Computed values

Q: What does r2SCAN give for Nb3SiC (Cmcm)?
A: The C44 is 118 GPa, the C55 is 147 GPa and the C66 is 166 GPa.

Task: estimate the r2SCAN result for Sc2HfPt3Ge3 (Amm2).
Answer: C44 68.4 GPa, C55 73.2 GPa and C66 82.4 GPa

Q: What does r2SCAN+rVV10 give for vanadyl trifluoride (Cm)?
A: The C44 is 26.7 GPa, the C55 is 24.1 GPa, the C66 is 25.0 GPa, the C15 is 6.7 GPa, the C25 is 0.7 GPa and the C35 is 10.3 GPa.

Q: What does r2SCAN+rVV10 give for Ba2ScMg2Bi4 (C2/m)?
A: The C44 is 24.9 GPa, the C55 is 25.3 GPa, the C66 is 27.3 GPa, the C15 is 1.0 GPa, the C25 is -4.1 GPa and the C35 is 4.6 GPa.